a Ga3Ta gate on a-Al2O3 was studied in DFT (r2SCAN) (remark: a learned potential made the glass), where its metal work function after separation from the dielectric equals 4.310 eV and its W_sep (unrelaxed) equals 0.728 J/m2. Within DFT (r2SCAN), the α-FeSi2/O-terminated diamond(001) metal-semiconductor junction is found to have an interfacial energy of -3.65 J/m2. C2/c Ta2O5(100) on Fm-3m Pt(111) was studied in r2SCAN+rVV10 (remark: an idealized interface; this method failed its lab check), where its frozen-ion A/C of the interface equals -0.9 m²/F and its added EOT (electronic response only) equals -0.3 angstrom. the interface of GaP0.5625As0.4375 with In0.1875Ga0.8125As0.9375P0.0625 grown on GaAs(001) was studied in HSE06 with spin–orbit coupling, where its CBM of the second layer relative to the first layer equals -0.397 eV, its VBM of the first layer relative to the second layer equals -0.204 eV, its calculated band gap of the first layer equals 1.711 eV and its calculated band gap of the second layer equals 1.110 eV.